Relaxed structures from a DFT study of these cases:
- a Ga vacancy with added H near the interface of pseudomorphic Al0.25Ga0.75N on GaN(0001)
- a Ga vacancy near the interface of pseudomorphic Al0.25Ga0.75N on GaN(0001)

They can include metastable forms and reference structures, such as a clean host or a free molecule. Learned potentials proposed many of the starting structures, and made any amorphous part.

A periodic cell (Al20Ga139HN160, net moment 2 μB), relaxed in r2SCAN:
320
Lattice="12.7344 0 0 0 11.0283 0 0 0 25.7721" pbc="T T T"
N -0.001 1.84 0.713
N 3.183 1.838 0.668
N 6.366 1.84 0.712
N 9.55 1.838 0.667
N 1.589 4.594 0.713
N 4.776 4.594 0.712
N 7.956 4.595 0.709
N 11.143 4.594 0.712
N -0.001 7.352 0.667
N 3.183 7.354 0.713
N 6.367 7.352 0.664
N 9.55 7.354 0.709
N 1.593 10.108 0.713
N 4.773 10.108 0.713
N 7.96 10.108 0.712
N 11.14 10.108 0.712
Ga 1.596 0.922 1.338
Ga 4.769 0.922 1.337
Ga 7.963 0.922 1.337
Ga 11.136 0.922 1.337
Ga 3.183 3.671 1.337
Ga 6.367 3.677 1.347
Ga 9.549 3.671 1.335
Ga 12.733 3.676 1.349
Ga 1.586 6.436 1.337
Ga 4.78 6.437 1.336
Ga 7.953 6.436 1.335
Ga 11.146 6.437 1.335
Ga -0.001 9.184 1.337
Ga 3.183 9.191 1.349
Ga 6.366 9.184 1.336
Ga 9.55 9.19 1.347
N 1.592 0.92 3.293
N 4.772 0.92 3.293
N 7.959 0.92 3.292
N 11.139 0.92 3.293
N 3.182 3.674 3.293
N 6.366 3.677 3.299
N 9.549 3.675 3.292
N 12.733 3.676 3.3
N 1.588 6.435 3.293
N 4.776 6.435 3.292
N 7.955 6.435 3.291
N 11.143 6.435 3.292
N 3.182 9.191 3.3
N 6.366 9.188 3.292
N 9.549 9.191 3.299
N 12.733 9.189 3.293
Ga 3.182 1.839 3.933
Ga 6.366 1.838 3.929
Ga 9.549 1.839 3.932
Ga 12.733 1.838 3.93
Ga 1.591 4.596 3.929
Ga 4.773 4.596 3.929
Ga 7.958 4.596 3.929
Ga 11.14 4.596 3.929
Ga 3.182 7.352 3.93
Ga 6.366 7.353 3.933
Ga 9.549 7.352 3.929
Ga 12.733 7.353 3.933
Ga 1.589 10.11 3.93
Ga 4.775 10.11 3.93
Ga 7.957 10.11 3.929
Ga 11.142 10.11 3.929
N 3.182 1.839 5.887
N 6.365 1.839 5.885
N 9.549 1.839 5.886
N 12.733 1.838 5.885
N 1.59 4.596 5.885
N 4.773 4.596 5.885
N 7.957 4.596 5.885
N 11.14 4.596 5.885
N 3.182 7.353 5.885
N 6.365 7.353 5.887
N 9.549 7.353 5.885
N 12.732 7.353 5.886
N 1.589 10.11 5.885
N 4.774 10.11 5.885
N 7.957 10.11 5.885
N 11.141 10.11 5.885
Ga 1.589 0.919 6.522
Ga 4.774 0.92 6.522
Ga 7.957 0.92 6.521
Ga 11.141 0.919 6.521
Ga 3.181 3.677 6.521
Ga 6.365 3.677 6.521
Ga 9.549 3.677 6.521
Ga 12.733 3.677 6.521
Ga 1.59 6.434 6.521
Ga 4.773 6.434 6.522
Ga 7.957 6.434 6.521
Ga 11.14 6.434 6.521
Ga 3.181 9.191 6.521
Ga 6.365 9.191 6.522
Ga 9.549 9.191 6.521
Ga 12.732 9.191 6.521
N 1.589 0.92 8.477
N 4.773 0.92 8.476
N 7.956 0.92 8.475
N 11.14 0.92 8.476
N 3.181 3.677 8.476
N 6.365 3.677 8.478
N 9.548 3.677 8.475
N 12.732 3.676 8.477
N 1.589 6.434 8.476
N 4.773 6.435 8.477
N 7.956 6.434 8.476
N 11.14 6.434 8.475
N 3.18 9.191 8.478
N 6.364 9.192 8.477
N 9.548 9.191 8.478
N 12.732 9.192 8.476
Ga 3.181 1.839 9.111
Ga 6.365 1.838 9.113
Ga 9.549 1.839 9.111
Ga 12.732 1.838 9.114
Ga 1.59 4.597 9.113
Ga 4.771 4.596 9.112
Ga 7.958 4.597 9.112
Ga 11.14 4.596 9.111
Ga 3.18 7.352 9.113
Ga 6.365 7.353 9.111
Ga 9.549 7.352 9.112
Ga 12.732 7.353 9.111
Ga 1.588 10.111 9.114
Ga 4.773 10.112 9.113
Ga 7.956 10.112 9.113
Ga 11.141 10.111 9.114
N 3.18 1.839 11.065
N 6.365 1.837 11.069
N 9.548 1.839 11.063
N 12.732 1.836 11.07
N 1.592 4.597 11.069
N 4.77 4.597 11.067
N 7.959 4.598 11.068
N 11.14 4.597 11.065
N 3.179 7.351 11.068
N 6.364 7.354 11.066
N 9.548 7.351 11.069
N 12.732 7.354 11.063
N 1.586 10.111 11.07
N 4.773 10.113 11.069
N 7.954 10.114 11.068
N 11.142 10.112 11.069
Ga 1.59 0.921 11.709
Ga 4.771 0.923 11.709
Ga 7.958 0.923 11.71
Ga 11.138 0.921 11.71
Ga 3.18 3.675 11.708
Ga 6.364 3.678 11.695
Ga 9.551 3.675 11.706
Ga 12.732 3.677 11.697
Ga 1.586 6.435 11.708
Ga 4.771 6.434 11.703
Ga 7.957 6.434 11.704
Ga 11.143 6.434 11.706
Ga 3.179 9.192 11.697
Ga 6.364 9.194 11.704
Ga 9.547 9.192 11.695
Ga 12.73 9.189 11.71
N -0.001 3.676 13.644
N 6.363 3.681 13.639
N 3.179 9.191 13.645
N 9.544 9.192 13.64
N 1.62 0.937 13.669
N 4.742 0.94 13.668
N 7.987 0.942 13.671
N 11.108 0.938 13.669
N 3.181 3.641 13.668
N 9.553 3.643 13.661
N 11.171 6.448 13.661
N 1.557 6.451 13.668
N 4.8 6.452 13.663
N 7.923 6.453 13.671
N 6.363 9.16 13.664
N 12.728 9.154 13.671
Al 6.361 7.356 14.242
Al 3.18 1.839 14.272
Ga 6.364 1.845 14.288
Al 9.549 1.844 14.275
Ga 12.731 1.838 14.285
Ga 1.589 4.595 14.285
Ga 4.774 4.595 14.284
Ga 7.96 4.605 14.285
Ga 11.142 4.596 14.284
Ga 9.542 7.347 14.285
Ga 3.178 7.353 14.283
Al 12.728 7.351 14.274
Ga 1.586 10.109 14.286
Ga 4.77 10.113 14.283
Ga 7.957 10.113 14.285
Ga 11.135 10.109 14.288
N 6.305 7.389 16.142
N 3.179 1.837 16.167
N 9.559 1.832 16.169
N 0.004 1.875 16.242
N 6.354 1.866 16.245
N 7.93 4.394 16.193
N 1.562 4.577 16.242
N 4.798 4.577 16.242
N 11.184 4.572 16.241
N 0.012 7.349 16.168
N 3.184 7.387 16.241
N 9.711 7.48 16.193
N 1.62 10.09 16.243
N 4.739 10.089 16.241
N 7.985 10.101 16.243
N 11.115 10.102 16.244
H 7.134 6.91 16.505
Ga 1.596 0.919 16.849
Ga 4.758 0.918 16.85
Ga 7.963 0.936 16.849
Al 0.005 3.675 16.845
Ga 3.177 3.665 16.85
Ga 1.588 6.434 16.849
Al 3.179 9.188 16.844
Ga 12.73 9.179 16.848
Ga 11.143 0.928 16.853
Al 6.339 3.668 16.863
Ga 9.571 3.674 16.861
Ga 4.76 6.422 16.858
Ga 11.157 6.419 16.86
Ga 6.367 9.211 16.858
Al 9.544 9.22 16.863
N 0.002 3.676 18.737
N 6.358 3.671 18.744
N 3.181 9.19 18.735
N 9.551 9.201 18.745
N 1.624 0.938 18.805
N 4.738 0.937 18.806
N 7.991 0.94 18.806
N 11.113 0.938 18.808
N 3.182 3.638 18.806
N 9.56 3.631 18.809
N 11.186 6.448 18.809
N 1.56 6.451 18.805
N 4.801 6.452 18.805
N -0.001 9.151 18.805
N 6.362 9.159 18.804
N 7.931 6.45 18.948
Ga 0.001 1.846 19.413
Al 3.181 1.838 19.411
Ga 6.365 1.841 19.414
Al 9.552 1.835 19.412
Ga 1.586 4.591 19.413
Ga 4.779 4.592 19.418
Ga 7.958 4.587 19.387
Ga 11.15 4.591 19.417
Al 0.003 7.352 19.411
Ga 3.179 7.36 19.414
Al 6.355 7.359 19.4
Ga 9.557 7.357 19.386
Ga 1.595 10.106 19.411
Ga 4.763 10.108 19.414
Ga 7.963 10.108 19.417
Ga 11.14 10.108 19.415
N 3.183 1.838 21.299
N 9.552 1.835 21.3
N 0.003 7.353 21.299
N 6.359 7.357 21.298
N 0.001 1.877 21.37
N 6.365 1.873 21.37
N 1.559 4.576 21.37
N 4.806 4.576 21.372
N 7.926 4.566 21.366
N 11.177 4.575 21.372
N 3.182 7.391 21.37
N 9.559 7.394 21.366
N 1.625 10.091 21.368
N 4.74 10.091 21.369
N 7.99 10.091 21.371
N 11.112 10.092 21.371
Ga 1.598 0.922 21.974
Ga 4.767 0.923 21.975
Ga 7.965 0.923 21.975
Ga 11.137 0.923 21.975
Al 0 3.676 21.976
Ga 3.182 3.668 21.975
Al 6.367 3.675 21.972
Ga 9.55 3.667 21.971
Ga 1.585 6.437 21.975
Ga 4.78 6.437 21.974
Ga 7.955 6.435 21.951
Ga 11.149 6.438 21.971
Ga 0 9.182 21.974
Al 3.182 9.19 21.975
Ga 6.366 9.184 21.974
Al 9.552 9.19 21.971
N 1.626 0.939 23.93
N 4.739 0.939 23.93
N 7.993 0.94 23.93
N 11.107 0.939 23.931
N 3.183 3.635 23.93
N 9.551 3.635 23.929
N 0 3.676 23.868
N 6.366 3.676 23.865
N 1.557 6.453 23.93
N 4.809 6.453 23.93
N 7.923 6.453 23.918
N 11.178 6.453 23.929
N 0 9.15 23.93
N 3.183 9.19 23.867
N 6.366 9.151 23.93
N 9.55 9.191 23.865
Ga 0 1.842 24.533
Al 3.183 1.838 24.542
Ga 6.367 1.843 24.532
Al 9.55 1.839 24.541
Ga 1.587 4.593 24.533
Ga 4.779 4.593 24.532
Ga 7.955 4.595 24.526
Ga 11.146 4.593 24.531
Al -0.001 7.352 24.541
Ga 3.183 7.357 24.533
Al 6.369 7.351 24.537
Ga 9.548 7.355 24.526
Ga 1.595 10.107 24.533
Ga 4.771 10.107 24.533
Ga 7.963 10.107 24.531
Ga 11.138 10.107 24.532

A periodic cell (Al20Ga139HN160, charge +2), relaxed in r2SCAN:
320
Lattice="12.7344 0 0 0 11.0283 0 0 0 25.7721" pbc="T T T"
N 0.001 1.839 0.715
N 3.185 1.837 0.67
N 6.369 1.84 0.715
N 9.552 1.838 0.67
N 1.592 4.593 0.716
N 4.779 4.594 0.714
N 7.959 4.594 0.714
N 11.144 4.594 0.715
N 0.001 7.351 0.67
N 3.186 7.353 0.714
N 6.37 7.351 0.667
N 9.551 7.353 0.714
N 1.595 10.107 0.715
N 4.777 10.107 0.714
N 7.962 10.106 0.714
N 11.142 10.107 0.715
Ga 1.599 0.921 1.337
Ga 4.772 0.921 1.336
Ga 7.966 0.921 1.336
Ga 11.139 0.921 1.337
Ga 0.002 3.674 1.348
Ga 3.185 3.668 1.336
Ga 6.37 3.676 1.349
Ga 9.552 3.67 1.338
Ga 1.589 6.435 1.336
Ga 4.783 6.435 1.337
Ga 7.956 6.435 1.338
Ga 11.149 6.436 1.338
Ga 0.002 9.183 1.337
Ga 3.186 9.189 1.348
Ga 6.369 9.182 1.337
Ga 9.553 9.189 1.349
N 1.593 0.92 3.292
N 4.773 0.919 3.292
N 7.96 0.919 3.293
N 11.14 0.92 3.293
N 3.184 3.674 3.292
N 6.367 3.676 3.302
N 9.549 3.674 3.295
N 12.733 3.676 3.3
N 1.589 6.435 3.292
N 4.778 6.434 3.294
N 7.956 6.434 3.296
N 11.143 6.434 3.295
N -0.001 9.188 3.292
N 3.183 9.19 3.299
N 6.367 9.187 3.294
N 9.55 9.189 3.302
Ga 3.182 1.838 3.931
Ga 6.365 1.836 3.927
Ga 9.549 1.838 3.931
Ga 12.733 1.837 3.928
Ga 1.591 4.596 3.927
Ga 4.772 4.596 3.929
Ga 7.958 4.596 3.932
Ga 11.14 4.596 3.929
Ga 3.182 7.352 3.928
Ga 6.366 7.352 3.935
Ga 9.549 7.351 3.931
Ga 12.733 7.353 3.931
Ga 1.589 10.11 3.927
Ga 4.774 10.11 3.928
Ga 7.957 10.109 3.929
Ga 11.142 10.11 3.928
N -0.001 1.838 5.882
N 3.182 1.838 5.883
N 6.365 1.838 5.883
N 9.55 1.838 5.885
N 1.591 4.595 5.881
N 4.773 4.595 5.885
N 7.958 4.597 5.891
N 11.141 4.595 5.885
N -0.001 7.353 5.885
N 3.182 7.352 5.883
N 6.367 7.352 5.893
N 9.549 7.351 5.891
N 1.59 10.11 5.882
N 4.774 10.11 5.883
N 7.957 10.11 5.885
N 11.142 10.11 5.883
Ga 1.591 0.918 6.519
Ga 4.773 0.919 6.517
Ga 7.958 0.92 6.516
Ga 11.144 0.919 6.518
Ga 0.001 3.675 6.517
Ga 3.18 3.675 6.517
Ga 6.364 3.674 6.516
Ga 9.552 3.674 6.517
Ga 1.591 6.432 6.517
Ga 4.771 6.433 6.517
Ga 7.959 6.433 6.523
Ga 11.145 6.432 6.517
Ga 0.001 9.191 6.518
Ga 3.181 9.191 6.517
Ga 6.365 9.193 6.518
Ga 9.552 9.193 6.517
N 1.589 0.919 8.473
N 4.771 0.92 8.471
N 7.956 0.92 8.471
N 11.142 0.92 8.472
N -0.001 3.676 8.473
N 3.179 3.676 8.47
N 6.363 3.673 8.478
N 9.55 3.674 8.476
N 1.589 6.432 8.471
N 4.769 6.434 8.476
N 7.957 6.434 8.498
N 11.143 6.433 8.476
N -0.001 9.191 8.472
N 3.179 9.192 8.473
N 6.363 9.194 8.477
N 9.55 9.194 8.478
Ga -0.001 1.838 9.111
Ga 3.178 1.839 9.108
Ga 6.362 1.831 9.108
Ga 9.55 1.832 9.106
Ga 1.59 4.596 9.11
Ga 4.765 4.592 9.104
Ga 7.957 4.578 9.09
Ga 11.144 4.593 9.105
Ga 0.003 7.356 9.105
Ga 3.173 7.355 9.106
Ga 6.349 7.361 9.09
Ga 9.564 7.361 9.09
Ga 1.588 10.112 9.112
Ga 4.766 10.114 9.107
Ga 7.956 10.115 9.106
Ga 11.148 10.114 9.108
N 3.179 1.839 11.06
N 6.364 1.832 11.063
N 9.549 1.835 11.059
N 12.733 1.836 11.066
N 1.591 4.598 11.065
N 4.765 4.593 11.057
N 7.958 4.588 11.085
N 11.142 4.595 11.059
N 3.176 7.354 11.06
N 6.358 7.356 11.085
N 9.555 7.355 11.086
N 12.733 7.356 11.057
N 1.586 10.111 11.068
N 4.769 10.112 11.062
N 7.955 10.117 11.06
N 11.146 10.112 11.064
Ga 7.956 6.434 11.495
Ga 1.59 0.919 11.708
Ga 4.765 0.921 11.705
Ga 7.958 0.926 11.71
Ga 11.144 0.922 11.706
Ga 0.003 3.674 11.697
Ga 3.174 3.671 11.707
Ga 6.341 3.664 11.689
Ga 9.57 3.663 11.701
Ga 1.586 6.433 11.703
Ga 4.748 6.42 11.696
Ga 11.162 6.423 11.701
Ga 0 9.191 11.709
Ga 3.178 9.192 11.697
Ga 6.362 9.217 11.699
Ga 9.55 9.216 11.692
N 9.57 3.627 13.649
N 6.341 3.661 13.624
N 12.732 3.677 13.643
N 4.771 6.44 13.641
N 11.193 6.441 13.649
N 3.179 9.189 13.645
N 6.357 9.187 13.645
N 9.553 9.218 13.629
N 1.618 0.936 13.667
N 4.732 0.941 13.663
N 7.986 0.942 13.671
N 11.117 0.941 13.664
N 3.176 3.641 13.667
N 1.554 6.447 13.662
N 12.731 9.154 13.67
N 7.918 6.456 14.021
Ga 0.002 1.842 14.288
Al 3.174 1.84 14.275
Ga 6.352 1.825 14.291
Al 9.557 1.828 14.277
Ga 7.955 4.466 14.297
Ga 1.587 4.595 14.287
Ga 4.764 4.592 14.29
Ga 11.147 4.593 14.293
Al 0.009 7.354 14.273
Ga 3.162 7.352 14.287
Al 6.245 7.418 14.264
Ga 9.658 7.416 14.302
Ga 1.589 10.112 14.289
Ga 4.759 10.123 14.29
Ga 7.957 10.115 14.293
Ga 11.152 10.126 14.294
H 7.892 6.46 15.067
N 6.138 7.475 16.111
N 3.174 1.838 16.169
N 9.562 1.83 16.172
N 0.007 1.88 16.243
N 6.35 1.851 16.245
N 7.922 4.341 16.19
N 1.558 4.575 16.244
N 4.794 4.572 16.243
N 11.18 4.575 16.246
N 0.017 7.354 16.17
N 3.155 7.383 16.241
N 9.768 7.509 16.196
N 1.624 10.093 16.244
N 4.736 10.105 16.242
N 7.994 10.098 16.246
N 11.134 10.124 16.247
Ga 1.596 0.921 16.856
Ga 4.752 0.927 16.864
Ga 7.965 0.933 16.854
Ga 11.153 0.938 16.866
Al 0.004 3.674 16.853
Ga 3.174 3.665 16.856
Al 6.342 3.666 16.868
Ga 9.56 3.679 16.87
Ga 1.583 6.419 16.868
Ga 4.775 6.417 16.872
Ga 11.148 6.419 16.877
Ga 0.003 9.186 16.856
Al 3.183 9.188 16.851
Ga 6.38 9.195 16.87
Al 9.563 9.22 16.869
N 0.001 3.676 18.743
N 3.184 9.188 18.739
N 1.624 0.938 18.809
N 4.737 0.941 18.813
N 7.992 0.942 18.809
N 11.115 0.942 18.815
N 3.18 3.637 18.81
N 9.561 3.634 18.817
N 6.356 3.671 18.752
N 1.558 6.448 18.814
N 4.795 6.448 18.816
N 11.188 6.447 18.821
N 0.002 9.151 18.809
N 6.366 9.167 18.815
N 9.556 9.205 18.753
N 7.935 6.453 19.011
Ga 0.004 1.846 19.422
Al 3.179 1.839 19.419
Ga 6.365 1.84 19.421
Al 9.553 1.835 19.42
Ga 1.585 4.589 19.423
Ga 4.775 4.59 19.425
Ga 7.954 4.583 19.391
Ga 11.153 4.589 19.427
Al 0.006 7.354 19.421
Ga 3.178 7.361 19.421
Al 6.348 7.365 19.393
Ga 9.563 7.366 19.394
Ga 1.599 10.107 19.417
Ga 4.764 10.111 19.419
Ga 7.966 10.112 19.422
Ga 11.146 10.112 19.423
N 3.184 1.838 21.305
N 9.554 1.836 21.307
N 0.005 7.353 21.307
N 6.364 7.354 21.305
N 0.004 1.877 21.376
N 6.367 1.871 21.375
N 1.56 4.575 21.377
N 4.806 4.574 21.377
N 7.929 4.567 21.378
N 11.179 4.575 21.38
N 3.184 7.39 21.375
N 9.562 7.393 21.381
N 1.627 10.09 21.372
N 4.742 10.09 21.374
N 7.994 10.093 21.376
N 11.117 10.093 21.376
Ga 1.6 0.921 21.979
Ga 4.767 0.922 21.979
Ga 7.967 0.925 21.98
Ga 11.141 0.924 21.98
Al 0.004 3.674 21.983
Ga 3.181 3.666 21.981
Al 6.363 3.67 21.975
Ga 9.556 3.664 21.977
Ga 1.587 6.435 21.98
Ga 4.777 6.432 21.975
Ga 7.957 6.436 21.96
Ga 11.157 6.436 21.978
Ga 0.004 9.184 21.98
Al 3.184 9.19 21.979
Ga 6.369 9.191 21.974
Al 9.557 9.198 21.975
N 1.628 0.938 23.934
N 4.742 0.938 23.934
N 7.995 0.938 23.935
N 11.109 0.938 23.935
N 3.185 3.635 23.936
N 9.551 3.636 23.934
N 0.001 3.675 23.874
N 6.369 3.676 23.869
N 1.559 6.452 23.935
N 4.812 6.452 23.932
N 7.927 6.452 23.925
N 11.178 6.453 23.935
N 6.369 9.149 23.931
N 0.002 9.15 23.934
N 3.185 9.19 23.871
N 9.553 9.189 23.87
Ga 0.002 1.841 24.535
Al 3.184 1.837 24.543
Ga 6.368 1.84 24.533
Al 9.552 1.836 24.543
Ga 1.589 4.593 24.535
Ga 4.78 4.592 24.532
Ga 7.956 4.594 24.532
Ga 11.148 4.592 24.534
Al 0.003 7.353 24.543
Ga 3.184 7.357 24.533
Al 6.37 7.351 24.538
Ga 9.551 7.355 24.532
Ga 1.597 10.107 24.534
Ga 4.771 10.107 24.532
Ga 7.964 10.106 24.532
Ga 11.142 10.107 24.533

A periodic cell (Al20Ga139HN160, charge +2), relaxed in r2SCAN:
320
Lattice="12.7344 0 0 0 11.0283 0 0 0 25.7721" pbc="T T T"
N 0.001 1.84 0.714
N 3.184 1.838 0.67
N 6.368 1.841 0.713
N 9.552 1.839 0.668
N 1.591 4.594 0.715
N 4.778 4.594 0.713
N 7.958 4.595 0.712
N 11.144 4.594 0.713
N 0.001 7.352 0.669
N 3.185 7.354 0.714
N 6.369 7.352 0.666
N 9.551 7.354 0.712
N 1.594 10.108 0.714
N 4.775 10.108 0.713
N 7.961 10.108 0.712
N 11.141 10.108 0.713
Ga 1.598 0.921 1.337
Ga 4.771 0.922 1.336
Ga 7.965 0.922 1.335
Ga 11.139 0.922 1.336
Ga 0.002 3.675 1.348
Ga 3.184 3.67 1.336
Ga 6.369 3.676 1.347
Ga 9.552 3.67 1.336
Ga 1.588 6.436 1.336
Ga 4.782 6.436 1.335
Ga 7.955 6.436 1.336
Ga 11.149 6.436 1.336
Ga 0.001 9.184 1.336
Ga 3.185 9.19 1.347
Ga 6.368 9.184 1.335
Ga 9.553 9.19 1.347
N 1.592 0.92 3.294
N 4.772 0.92 3.293
N 7.959 0.92 3.292
N 11.139 0.92 3.293
N 3.182 3.674 3.293
N 6.365 3.676 3.3
N 9.549 3.674 3.293
N 12.732 3.676 3.301
N 1.588 6.434 3.294
N 4.776 6.434 3.293
N 7.955 6.434 3.293
N 11.143 6.434 3.293
N 3.182 9.19 3.301
N 6.366 9.188 3.292
N 9.549 9.19 3.3
N 12.732 9.188 3.293
Ga 3.181 1.837 3.934
Ga 6.364 1.836 3.929
Ga 9.548 1.838 3.933
Ga 12.731 1.836 3.93
Ga 1.59 4.595 3.93
Ga 4.772 4.595 3.93
Ga 7.957 4.595 3.93
Ga 11.139 4.595 3.931
Ga 3.181 7.351 3.93
Ga 6.365 7.352 3.933
Ga 9.548 7.351 3.93
Ga 12.731 7.352 3.934
Ga 1.588 10.109 3.93
Ga 4.774 10.109 3.93
Ga 7.955 10.109 3.929
Ga 11.141 10.109 3.93
N 3.182 1.839 5.887
N 6.366 1.839 5.885
N 9.549 1.839 5.887
N 12.733 1.838 5.886
N 1.59 4.596 5.886
N 4.774 4.596 5.886
N 7.958 4.596 5.885
N 11.141 4.596 5.886
N 3.182 7.353 5.886
N 6.365 7.353 5.887
N 9.549 7.352 5.885
N 12.733 7.353 5.888
N 1.59 10.11 5.886
N 4.774 10.11 5.885
N 7.957 10.11 5.884
N 11.142 10.11 5.885
Ga 1.591 0.919 6.525
Ga 4.775 0.919 6.524
Ga 7.958 0.919 6.523
Ga 11.143 0.919 6.524
Ga -0.001 3.676 6.524
Ga 3.183 3.677 6.524
Ga 6.367 3.676 6.523
Ga 9.55 3.677 6.524
Ga 1.592 6.433 6.524
Ga 4.775 6.433 6.524
Ga 7.959 6.433 6.523
Ga 11.142 6.433 6.524
Ga -0.001 9.191 6.524
Ga 3.183 9.191 6.524
Ga 6.367 9.191 6.523
Ga 9.55 9.191 6.522
N 1.588 0.919 8.478
N 4.772 0.92 8.477
N 7.956 0.92 8.475
N 11.14 0.919 8.477
N 3.179 3.676 8.477
N 6.364 3.676 8.478
N 9.547 3.676 8.477
N 12.731 3.676 8.479
N 1.588 6.433 8.478
N 4.771 6.434 8.477
N 7.956 6.433 8.475
N 11.139 6.433 8.477
N 3.18 9.191 8.479
N 6.364 9.191 8.476
N 9.548 9.19 8.477
N 12.731 9.19 8.478
Ga 3.179 1.838 9.116
Ga 6.363 1.837 9.117
Ga 9.547 1.838 9.114
Ga 12.73 1.836 9.118
Ga 1.588 4.595 9.118
Ga 4.77 4.595 9.115
Ga 7.956 4.596 9.117
Ga 11.137 4.595 9.116
Ga 3.179 7.351 9.117
Ga 6.364 7.353 9.112
Ga 9.546 7.352 9.114
Ga 12.729 7.352 9.115
Ga 1.587 10.11 9.119
Ga 4.772 10.11 9.116
Ga 7.954 10.111 9.113
Ga 11.139 10.11 9.117
N 3.18 1.839 11.066
N 6.365 1.835 11.07
N 9.549 1.838 11.065
N 12.732 1.835 11.071
N 1.591 4.597 11.072
N 4.769 4.596 11.068
N 7.959 4.598 11.072
N 11.138 4.596 11.069
N 3.179 7.351 11.071
N 6.364 7.354 11.063
N 9.548 7.35 11.069
N 12.731 7.353 11.067
N 1.587 10.11 11.073
N 4.774 10.112 11.07
N 7.955 10.113 11.066
N 11.143 10.111 11.071
Ga 1.592 0.92 11.714
Ga 4.772 0.921 11.713
Ga 7.959 0.921 11.712
Ga 11.139 0.92 11.713
Ga 3.181 3.674 11.712
Ga 6.363 3.675 11.697
Ga 9.55 3.672 11.709
Ga 12.733 3.675 11.701
Ga 1.587 6.434 11.713
Ga 4.775 6.433 11.705
Ga 7.955 6.436 11.709
Ga 11.14 6.432 11.71
Ga 3.183 9.191 11.703
Ga 6.367 9.192 11.705
Ga 9.547 9.191 11.698
Ga 12.732 9.189 11.714
N 6.363 3.678 13.644
N 12.731 3.675 13.647
N 3.183 9.19 13.649
N 9.545 9.193 13.642
N 1.62 0.936 13.671
N 4.742 0.938 13.67
N 7.987 0.941 13.67
N 11.109 0.937 13.67
N 3.18 3.641 13.67
N 9.548 3.641 13.668
N 4.8 6.448 13.66
N 11.169 6.446 13.665
N 1.557 6.451 13.671
N 7.926 6.452 13.674
N 6.367 9.164 13.66
N 12.73 9.154 13.672
Al 3.18 1.837 14.276
Ga 6.364 1.838 14.287
Al 9.549 1.838 14.275
Ga 12.732 1.836 14.289
Ga 1.588 4.595 14.288
Ga 4.771 4.596 14.287
Ga 7.956 4.598 14.266
Ga 11.14 4.594 14.287
Ga 3.183 7.352 14.287
Al 6.363 7.359 14.271
Ga 9.54 7.351 14.303
Al 12.726 7.353 14.274
Ga 1.589 10.108 14.289
Ga 4.776 10.109 14.29
Ga 7.957 10.112 14.288
Ga 11.136 10.108 14.291
N 6.213 7.442 16.127
N 3.181 1.839 16.169
N 9.55 1.842 16.17
N 0.003 1.875 16.244
N 6.365 1.876 16.244
N 7.925 4.51 16.223
N 1.558 4.575 16.244
N 4.798 4.576 16.245
N 11.178 4.574 16.245
N 0.012 7.352 16.172
N 3.168 7.386 16.243
N 9.714 7.477 16.198
N 1.623 10.091 16.245
N 4.74 10.106 16.244
N 7.99 10.102 16.245
N 11.122 10.111 16.246
H 7.945 5.483 16.546
Al 0.003 3.673 16.849
Al 3.187 9.191 16.849
Ga 1.598 0.921 16.852
Ga 4.768 0.929 16.854
Ga 7.964 0.929 16.852
Ga 11.139 0.933 16.855
Ga 3.178 3.667 16.854
Al 6.339 3.665 16.857
Ga 9.573 3.66 16.859
Ga 1.587 6.424 16.862
Ga 4.788 6.426 16.864
Ga 11.145 6.421 16.866
Ga -0.001 9.186 16.852
Ga 6.382 9.185 16.861
Al 9.548 9.209 16.858
N 0 3.677 18.74
N 6.363 3.676 18.742
N 3.183 9.191 18.739
N 9.552 9.202 18.747
N 1.625 0.939 18.807
N 4.741 0.944 18.808
N 7.992 0.942 18.809
N 11.111 0.943 18.809
N 3.182 3.639 18.808
N 9.554 3.636 18.809
N 1.559 6.45 18.811
N 11.184 6.45 18.814
N 4.797 6.451 18.813
N 0 9.153 18.808
N 6.363 9.167 18.812
N 7.931 6.455 18.986
Ga 0.002 1.845 19.415
Al 3.181 1.84 19.413
Ga 6.366 1.843 19.416
Al 9.552 1.836 19.415
Ga 1.585 4.591 19.418
Ga 4.777 4.593 19.417
Ga 7.955 4.587 19.397
Ga 11.151 4.592 19.418
Al 0.004 7.355 19.415
Ga 3.178 7.362 19.417
Al 6.352 7.366 19.392
Ga 9.557 7.366 19.39
Ga 1.597 10.108 19.413
Ga 4.764 10.113 19.414
Ga 7.963 10.111 19.417
Ga 11.142 10.112 19.415
N 3.183 1.839 21.302
N 9.553 1.838 21.303
N 0.004 7.354 21.303
N 6.362 7.357 21.307
N 0.002 1.877 21.372
N 6.366 1.875 21.372
N 1.56 4.577 21.373
N 4.806 4.576 21.373
N 7.929 4.571 21.377
N 11.178 4.576 21.374
N 3.183 7.391 21.373
N 9.56 7.394 21.377
N 1.626 10.091 21.37
N 4.741 10.093 21.372
N 7.992 10.094 21.373
N 11.114 10.094 21.372
Ga 1.599 0.922 21.974
Ga 4.767 0.924 21.974
Ga 7.966 0.926 21.975
Ga 11.14 0.924 21.975
Al 0.003 3.675 21.977
Ga 3.181 3.667 21.975
Al 6.362 3.672 21.973
Ga 9.557 3.666 21.973
Ga 1.586 6.436 21.976
Ga 4.776 6.435 21.972
Ga 7.955 6.44 21.959
Ga 11.156 6.437 21.972
Ga 0.003 9.185 21.974
Al 3.183 9.191 21.975
Ga 6.367 9.192 21.972
Al 9.555 9.198 21.972
N 1.627 0.939 23.932
N 4.741 0.939 23.932
N 7.994 0.939 23.932
N 11.109 0.939 23.932
N 3.184 3.636 23.933
N 9.551 3.637 23.931
N 0 3.676 23.87
N 6.369 3.676 23.868
N 1.558 6.453 23.933
N 4.81 6.453 23.931
N 7.926 6.453 23.924
N 11.177 6.453 23.931
N 0.001 9.15 23.932
N 3.183 9.19 23.869
N 6.367 9.15 23.931
N 9.552 9.19 23.868
Ga 0.001 1.841 24.532
Al 3.183 1.837 24.541
Ga 6.367 1.84 24.53
Al 9.551 1.836 24.539
Ga 1.589 4.593 24.532
Ga 4.779 4.592 24.529
Ga 7.956 4.594 24.529
Ga 11.148 4.592 24.53
Al 0.002 7.353 24.54
Ga 3.183 7.357 24.531
Al 6.369 7.351 24.536
Ga 9.55 7.356 24.529
Ga 1.596 10.107 24.531
Ga 4.77 10.107 24.53
Ga 7.964 10.107 24.529
Ga 11.141 10.107 24.53
